crystal; symmetry; case; functional; remark; result
random fcc Ir0.5Pt0.5 solid solution; -; -; r2SCAN; -; "lattice constant a 3.891 Å; mean Ir-Ir bond length 2.726 Å; mean Ir-Pt bond length 2.756 Å; mean Pt-Pt bond length 2.771 Å"
reaction Ta(SiH3)F4(g) + e⁻ → TaF4(g) + SiH3⁺(g) + 2e⁻; -; -; ωB97M-V//ωB97X-D3(BJ); not checked against measurements; thermochemical threshold energy at 0 K 10.29 eV
gaseous Mn(OAc)2; -; name: bis(acetato)manganese; ωB97X-D3(BJ); -; zero-point energy 2.797 eV
OH-terminated α-cristobalite SiO2(101) bearing 4.9 single Si–OH groups per square nanometer; -; "Ta atom (in CH3Cl3Ta; bonded to C and 3 Cl, and to 2 O of the surface) of the adsorbed product of the step O-TaCl4* + AlMe3 → O-TaMeCl3* + AlMe2Cl (earlier: TaCl5 binds at O-H and loses Cl as HCl), coverage = 0.61/nm2"; r2SCAN+rVV10; the product may have lower forms; "bond length Ta-C 2.11 Å; shortest bond length Ta-Cl 2.35 Å; longest bond length Ta-Cl 2.36 Å; shortest bond length Ta-O (to the surface) 1.88 Å; longest bond length Ta-O (to the surface) 2.53 Å; height above the adsorbate-free surface's top heavy atom 1.4 Å"
N in place of one Ir atom 4.4 Å below the Al/Ir-terminated IrAl(110) surface; -; N relaxes off the site; r2SCAN+rVV10 on rescaled rev-vdW-DF2 geometries; the same calculation in rev-vdW-DF2 missed its lab check on pure metals; substitution energy (N taken from gaseous NH3 minus 3/2 H2, Ir returned to solid Ir) 4.15 eV
PtCl2(CO)2 + SiH2Cl2 → Pt(SiHCl2)Cl(CO)2 + HCl (silylation, gas phase); -; -; ωB97M-V//ωB97X-D3(BJ); -; "Eckart tunneling factor at the highest transition state (100 °C) 1; Eckart tunneling factor at the highest transition state (200 °C) 1; Eckart tunneling factor at the highest transition state (300 °C) 1; Eckart tunneling factor at the highest transition state (400 °C) 1"
reduced-density amorphous InGaZnO4 (ρ = 5.53 g cm⁻³); -; "O atom (bonded to 1 Ga and 2 Zn; 2.78 Å from the defect) at interstitial H (charge -1; as H on metal; nearest metals In at 1.7 Å, Ga at 2.9 Å, In at 2.9 Å, Ga at 3.4 Å and Ga at 3.5 Å)"; r2SCAN; "such values missed their lab check; a learned potential made the glass; usually not the lowest form at this charge; includes a lasting rearrangement of the glass"; "quadrupole coupling C_Q of ¹⁷O 5.87 MHz; field-gradient asymmetry η 0.18"
2H-WS2; P63/mmc; Al on W's site; r2SCAN+rVV10 with HSE06 band edges; "a lower state may be missing; this method missed its lab check"; highest stable charge 0.00 e
OH-terminated amorphous Al2O3 (7.2 OH nm⁻²); -; "Cl atom (bonded to Si; accepting an H bond from O) of intact adsorbed SiHCl3, coverage = 0.90/nm2"; HSE06 ΔSCF on r2SCAN+rVV10 geometries; "not checked against measurements; one small patch, and a learned potential made the glass; the surface is metastable, as it has a lower form; at best metastable, as a reacted form is lower; a bond of the surface opens"; core-level Cl 2p3/2 binding-energy shift (relative to Cl bonded to Si in gaseous SiHCl3) -2.98 eV
ferroelectric o-phase (Pca21) Hf0.5Zr0.5O2 (111) layer between two grounded Ru (0001) contacts; -; 6 cation planes thick, ordered alloy, at +1% biaxial strain, hcp Ru strained to fit the film, abrupt single-domain model, polarization counted from cubic fluorite; LDA on r2SCAN+rVV10 geometries; not checked against measurements; out-of-plane electric field in the film (negative if it opposes the polarization) 1.2 MV/cm
gas-phase reaction e + Pd(PF3) → Pd⁺ + PF3 + 2e; -; -; CCSD(T)//ωB97X-D3(BJ); not checked against measurements; thermochemical threshold energy at 0 K 10.29 eV
monoclinic HfO2; P21/c; interstitial Hf, net spin 1 μB at charge +1 and 0 μB at charge 0, in a metastable form at charge 0; HISS; such barriers missed their lab check, and real ones can be far lower; "classical capture barrier from the configuration-coordinate curves (electron capture at charge +1) 0.02 eV; Marcus capture barrier (electron capture at charge +1) 0.00 eV"
4H-silicon carbide; -; Ti in an interstitial position, 4H polytype, charge +1, spin 3/2, about C3v symmetry, nucleus: C with 4 Si at 1.88 to 1.89 Å, 5.0 Å from the atom with the most spin, mean of 3 alike; HSE06; -; "principal ¹³C hyperfine value (smallest in size) 4.25 MHz; principal ¹³C hyperfine value (middle in size) 4.28 MHz; principal ¹³C hyperfine value (largest in size) 5.10 MHz; core-polarization part of the isotropic ¹³C hyperfine coupling -0.08 MHz"
dissociation of gas-phase MoF5(NH2)⁺ into MoF4(NH2)⁺ and F; -; -; ωB97M-V//ωB97X-D3(BJ); not checked against measurements; dissociation energy at 0 K 2.30 eV
short-circuited ZrB2(0001)/GaN(0001)/ZrB2(0001) capacitor with a wurtzite film and Zr-terminated electrodes; -; 8 cation layers thick, AlB2-type ZrB2 strained to match the film, single domain with abrupt interfaces, layers numbered along the polarization direction; r2SCAN+rVV10; not checked against measurements; "density of states at the Fermi level in cation plane 1 0.074 per eV per cation; density of states at the Fermi level in cation plane 2 0.021 per eV per cation; density of states at the Fermi level in cation plane 3 0.010 per eV per cation; density of states at the Fermi level in cation plane 4 0.0038 per eV per cation; density of states at the Fermi level in cation plane 5 0.0014 per eV per cation; density of states at the Fermi level in cation plane 6 0.0012 per eV per cation"
gaseous Hf(vinyl)4; -; name: tetravinylhafnium; ωB97M-V//ωB97X-D3(BJ); -; "Hf 5d share of the extra electron's orbital in the relaxed anion 54 %; C 2p share of the extra electron's orbital in the relaxed anion 40 %; share of the extra electron's orbital in the relaxed anion that lies outside the free atoms' occupied shells 5 %; root-mean-square radius of the extra electron's orbital in the relaxed anion 2.5 Å"
sinoite (disilicon dinitride oxide); -; Ru in an interstitial position; HSE06; "a lower state may be missing; this method missed its lab check on levels"; "zero phonon line (hole capture at charge 0) 3.51 eV; relaxation energy (hole capture at charge 0) 2.33 eV; mean phonon energy (hole capture at charge 0) 50 meV; classical barrier to nonradiative capture (hole capture at charge 0) 0.15 eV; emission peak if radiative (hole capture at charge 0) 1.18 eV; emission width at 300 K (hole capture at charge 0) 0.93 eV"
W; Im-3m; Ni on W's site at the top of the slip by 1/2[1-11] on (110); RPBE on r2SCAN geometries; "not checked against measurements; the reference site may not be converged"; segregation energy (on the site nearest the fault plane, negative if bound) -0.871 eV
the aqueous cleavage of the Si-O bond of Si(OH)3-OH by HF; -; 2 further explicit waters, etchant at 1 mol/L, an alternative to the lowest path found, associative path; DLPNO-CCSD(T)/CBS//B3LYP-D4 plus ωB97M-V/SMD solvation; this method missed its lab check; Gibbs energy barrier at 25 °C (largest rise from the reactants or any minimum reached first) 76.9 kJ/mol
[Mn(NH2OH)(H2O)5]²⁺ complex in water; -; "octahedral, sextet, ligand bound by 1 O on N, protonated at amine N; ligand, in any protonation state: hydroxylamine"; ωB97M-V/SMD//B3LYP-D4 with no outer waters; -; "Wiberg bond order from Mn to the ligand's O on N 0.24; lowest Wiberg bond order from Mn to water 0.13; highest Wiberg bond order from Mn to water 0.15"
amorphous In-Ga-Zn oxide (In:Ga:Zn = 2:1:2); -; "O atom (bonded to 2 Ga and 1 Zn; 2.87 Å from the defect) at an O vacancy (charge +2; the missing O was bonded to 2 Ga and 1 Zn; nearest metals Zn at 2.1 Å, Ga at 2.3 Å, Ga at 2.8 Å, Zn at 3.1 Å and In at 3.1 Å)"; r2SCAN; "such values missed their lab check; a learned potential made the glass"; "quadrupole coupling C_Q of ¹⁷O 5.66 MHz; field-gradient asymmetry η 0.18"
bare Rh(111) facet; -; "reaction Et* + H* → C2H6 (ligand's removal by adsorbed hydrogen; following C2H6 → Et* + H*), 0.99 nm² supercell"; r2SCAN+rVV10; r2SCAN+rVV10's magnetism here may be an artefact; "H-C distance at the transition state (a bond that the reaction forms) 1.54 Å; H-Rh distance at the transition state (a bond that the reaction breaks, shortest of 3) 1.64 Å; H-Rh distance at the transition state (a bond that the reaction breaks, longest of 3) 2.58 Å; C-Rh distance at the transition state (a bond that the reaction breaks, shorter of two) 2.22 Å; C-Rh distance at the transition state (a bond that the reaction breaks, longer of two) 3.62 Å; lower bound on the transition state's imaginary frequency 929 cm-1"
zinc-blende indium arsenide; -; Ag in an interstitial position, Δμ_i = 0 for all elements, relative to the elemental phases; HSE06; "a lower state may be missing; not checked against measurements"; "formation energy with Fermi level in mid gap 0.76 eV; most stable charge with Fermi level in mid gap 1 e; formation energy with Fermi level at valence band top (charge +1) 0.55 eV"
a-Si3N4 with an areal density of 4.3 per nm² for NH2 and 4.3 per nm² for NH; -; "reaction N-H* + Ru(tmm)(CO)3 → N-Ru(CO)3(tmm·H)* (Ru(tmm)(CO)3 = tricarbonyl(trimethylenemethane)ruthenium) at a full inhibitor layer of acetylacetone (enol) (bound by Hacac + NH2* → C5H7O2* + NH3; 3.4 per nm²), less one molecule per cell,, surface cell area 1.16 nm²"; HSE06-D3(BJ)//r2SCAN+rVV10; "not checked against measurements; its edge-sharing tetrahedra may be unusually reactive; one patch of a glass that a learned potential made; the slab has a lower form"; "transition-state energy (relative to the separated reactants) 2.38 eV; activation barrier (from the adsorbed state) 2.97 eV; shift of the transition-state energy by the inhibitor (inhibited less uninhibited surface, each at its best site) 2.03 eV"